## CaNa2P2O7 (P-1), (001) surface, terminated by NaO over O
r2SCAN results
offset of occupied surface levels above the VB edge: 0.46 eV
surface LUMO depth below the bulk conduction band minimum: 0.10 eV
half the trace of the surface stress tensor (tensile positive): 0.2 N/m

## MnHfSb2O8 (Cmmm), (010) surface, ending in 2 O over MnHfSb2O4
r2SCAN+U results
offset of occupied surface levels above the VB edge: 0.12 eV
half the trace of the surface stress tensor (tensile positive): 1.8 N/m

## ScCuOSe (P4/nmm), (101) surface, terminated by Sc over CuO
r2SCAN results
offset of occupied surface levels above the VB edge: 0.36 eV
half the trace of the surface stress tensor (tensile positive): 0.4 N/m

## Bi2La4S9 (Pnma), (201) surface, terminated by LaS over S and La
r2SCAN+rVV10 results
offset of occupied surface levels above the VB edge: 0.26 eV
surface LUMO depth below the bulk conduction band minimum: 0.14 eV
half the trace of the surface stress tensor (tensile positive): 0.7 N/m

## ScF3 (P6/mmm), (10-10) surface, ending in half a plane of ScF over 2 F
r2SCAN results
offset of occupied surface levels above the VB edge: 0.33 eV
half the trace of the surface stress tensor (tensile positive): 0.7 N/m

## Sr2CaO3 (P-3m1), (10-11) surface, ending in half a plane of Ca over O
r2SCAN results
offset of occupied surface levels above the VB edge: 0.12 eV
surface LUMO depth below the bulk conduction band minimum: 1.28 eV
half the trace of the surface stress tensor (tensile positive): 0.1 N/m

## GaAgS2 (Pna2_1), (100) surface, terminated by S over Ag
r2SCAN results
offset of occupied surface levels above the VB edge: 0.19 eV
half the trace of the surface stress tensor (tensile positive): 0.5 N/m

## CuLuO2 (R-3m), (01-15) surface, terminated by half a layer of LuO2 over Cu
r2SCAN results
offset of occupied surface levels above the VB edge: 0.56 eV
surface LUMO depth below the bulk conduction band minimum: 0.97 eV
half the trace of the surface stress tensor (tensile positive): 1.0 N/m

## InTmBa2Se5 (Cmc2_1), (010) surface, terminated by Se over InSe
r2SCAN+rVV10 results
remark: 4f levels left out
offset of occupied surface levels above the VB edge: 0.63 eV
half the trace of the surface stress tensor (tensile positive): 0.4 N/m

## bixbyite Ho2O3, (111) surface, terminated by 3 O over 3 O and 3 O
r2SCAN results
remark: 4f levels left out
offset of occupied surface levels above the VB edge: 0.56 eV
surface LUMO depth below the bulk conduction band minimum: 0.43 eV
half the trace of the surface stress tensor (tensile positive): 0.8 N/m

## CsAg3Se2 (C2/m), (20-1) surface, ending in Ag over AgSe
r2SCAN+rVV10 results
offset of occupied surface levels above the VB edge: 0.38 eV
half the trace of the surface stress tensor (tensile positive): -0.6 N/m

## CuY2BaO5 (Pnma), (001) surface, terminated by Ba over O
r2SCAN results
offset of occupied surface levels above the VB edge: 0.17 eV
half the trace of the surface stress tensor (tensile positive): 0.4 N/m

## ZnY2S4 (Pnma), (110) surface, terminated by 2 S over ZnS2
r2SCAN results
offset of occupied surface levels above the VB edge: 0.38 eV
half the trace of the surface stress tensor (tensile positive): 0.5 N/m

## orthorhombic SnSrO3 (Pnma), (100) surface, terminated by O over SrSnO
r2SCAN results
offset of occupied surface levels above the VB edge: 0.47 eV
surface LUMO depth below the bulk conduction band minimum: 0.16 eV
half the trace of the surface stress tensor (tensile positive): 0.6 N/m

## PtNiSr3O6 (R-3c), (11-20) surface, terminated by 2 Sr over 2 O
r2SCAN+U results
offset of occupied surface levels above the VB edge: 0.13 eV
surface LUMO depth below the bulk conduction band minimum: 0.46 eV
half the trace of the surface stress tensor (tensile positive): 1.4 N/m

## KH3S2O8 (P2_1/c), (010) surface, terminated by O over half a layer of S2O4, H, H, O and HO
r2SCAN results
offset of occupied surface levels above the VB edge: 0.32 eV
half the trace of the surface stress tensor (tensile positive): 0.2 N/m

## SrSnF6 (Fm-3m), (110) surface, ending in 2 F over SrSnF2
r2SCAN results
offset of occupied surface levels above the VB edge: 1.66 eV
half the trace of the surface stress tensor (tensile positive): 0.2 N/m

## Zn2SiO5 (Imm2), (010) surface, terminated by 2 O over 2 Zn
r2SCAN results
offset of occupied surface levels above the VB edge: 0.11 eV
half the trace of the surface stress tensor (tensile positive): 0.5 N/m

## Al2GeO5 (Pnnm), (110) surface, terminated by 2 O over half a layer of Al2Ge2O2 and O
r2SCAN results
offset of occupied surface levels above the VB edge: 1.70 eV
half the trace of the surface stress tensor (tensile positive): 1.5 N/m

## CoBa2O4 (Pnma), (101) surface, terminated by 2 O over Ba
r2SCAN+U results
offset of occupied surface levels above the VB edge: 0.70 eV
surface LUMO depth below the bulk conduction band minimum: 0.37 eV
half the trace of the surface stress tensor (tensile positive): 0.2 N/m

## NaZnSO4F (C2/c), (100) surface, terminated by O over O and NaZnSF
r2SCAN results
offset of occupied surface levels above the VB edge: 0.11 eV
surface LUMO depth below the bulk conduction band minimum: 0.11 eV
half the trace of the surface stress tensor (tensile positive): 1.0 N/m

## V2O5 (Fdd2), (110) surface, terminated by O over O and V
r2SCAN results
offset of occupied surface levels above the VB edge: 1.46 eV
surface LUMO depth below the bulk conduction band minimum: 0.53 eV
half the trace of the surface stress tensor (tensile positive): 1.0 N/m

## Mo3InMgLiO12 (P-1), (010) surface, terminated by O over 2 O and Mo
r2SCAN results
offset of occupied surface levels above the VB edge: 0.90 eV
half the trace of the surface stress tensor (tensile positive): 1.1 N/m

## schafarzikite-type MnSb2O4, (110) surface, terminated by O over Sb and O
r2SCAN+U results
offset of occupied surface levels above the VB edge: 0.44 eV
half the trace of the surface stress tensor (tensile positive): 0.3 N/m